Calculated properties

Cu4CrSe4 in I-42m, neutral Cu-on-Cr antisite, 36-atom cell, from the pure elements by DFT (PBEsol) -> formation energy E_f 0.46 eV
Pt2MgCa2(100) slab in Immm, orthorhombic, 8.6 Å film by DFT (PBEsol) (remark: doubtful) -> electronic density of states near the Fermi level (within about 0.2 eV) 0.445 states/eV per atom
YScCS in R3m, Zr substituting for Y, 1 in 13 by TM (remark: doubtful: it includes the strain energy of another functional's geometry) -> substitution energy -0.56 eV
Rb2Au6SnSi in R3m by DFT (r2SCAN) -> volumetric mass density 9.702 g/cm3, ⟨d_NN⟩ 2.714 Å, a 6.966 Å, c 18.32 Å, average nearest-neighbor distance around Si (CN = 6) 2.503 Å, average nearest-neighbor distance around Sn (CN = 6) 2.747 Å
LaY4Au5 in P4/mmm, (110) surface, 7.5 Å film by r2SCAN+SOC -> electronic density of states near the Fermi level (within about 0.2 eV) 0.771 states/eV per atom
Zr3MgN in Pm-3m, cubic, As_N center, 1 in 8 by DFT (PBEsol) -> electronic density of states near the Fermi level (within about 0.4 eV) 0.613 states/eV per atom
MoKCs2Br4Cl2 in I4/mmm, tetragonal by revTPSS -> largest local spin magnetic moment μ_spin 2.429 Bohr magnetons
MoCr in Pm-3m by vdW-DF-cx -> electronic density of states near the Fermi level (within about 0.2 eV) 0.654 states/eV per atom, average Fermi velocity 4.855 10⁵ m/s
TaNi2Te3 in P21/m, sheet, 1 layer by rVV10 -> energy of cleavage 0.46 J m⁻²
MnY2S4 in I41/amd, tetragonal, In_Y center, 1 in 8 by BLYP -> total spin magnetic moment of the cell 20 Bohr magnetons, largest local spin magnetic moment μ_spin 4.258 Bohr magnetons
CrRbCl3(100) slab in C2/c, monoclinic, 12.0 Å film by vdW-DF2 (remark: not the ground state) -> computed band gap 0.64 eV
Zn2AuMg in I-4m2, tetragonal by DFT (PBEsol) -> ΔE_f -0.26 eV per atom
Tl3Tb in Pm-3m, cubic by LDA+U (remark: not the ground state) -> average Fermi velocity 1.916 10⁵ m/s
AgBGeO4 in I-4, tetragonal by MACE-MPA-0+D3(BJ) (machine-learned potential) (remark: without LO-TO splitting) -> top zone-centre optical mode 912 cm-1
InHf2C(11-20) slab in R3m, rhombohedral, 4.9 Å film by vdW-DF -> electronic density of states near the Fermi level (within about 0.2 eV) 0.784 states/eV per atom
CdBa2P2 in Ibam, orthorhombic by PET-OMat-S (machine-learned potential) -> ΔE_f -0.82 eV per atom
HfTaSe2Te2 in P2/m, sheet, 1 layer by r2SCAN+D3(BJ) -> work function 4.63 eV
In3AsS3 in Cm, monoclinic by PET-OMat-S (machine-learned potential) -> ΔE_f -0.44 eV per atom
Ti2ZrScP2(100) slab in I4mm, tetragonal, 3.7 Å film by hybrid DFT (HSE06) -> work function 3.56 eV
Sn2Pb2SeTe3 in Cm, monoclinic by DFT (r2SCAN) -> energy at which optical absorption first reaches 10 per micrometre 1.045 eV, optical reflectivity at a wavelength of 589 nm 64.72 %, index of refraction at 589 nm 5.176, optical extinction coefficient at a wavelength of 589 nm 4.532, index of refraction at 193 nm 1.315, optical extinction coefficient at a wavelength of 193 nm 1.486
Al2In3PAs4(100) slab in Imm2, orthorhombic, 6.2 Å film by N12-SX -> computed lowest direct band-gap energy E_dir 1.186 eV
RhRuHf2(110) slab in Fm-3m, cubic, 4.6 Å film by MACE-MPA-0 (machine-learned potential) -> surface formation energy 1.68 J m⁻²
In4CuAg in Cccm, orthorhombic, neutral V_In center (site 1 of 2), 36-atom cell, from the pure elements by DFT (r2SCAN) -> formation energy E_f 0.68 eV
BiSn3Au6(010) slab in Cmc21, orthorhombic, 10.8 Å film by DFT-LDA -> computed band gap 0.00 eV